DFT results

Q: What does PBEsol, with the gap widened to HSE06's give for HgZn3S4 (P-43m) (carriers: electrons)?
A: The electronic permittivity with the gap widened to HSE06's is 5.8 and the static permittivity with the gap widened to HSE06's is 10.1.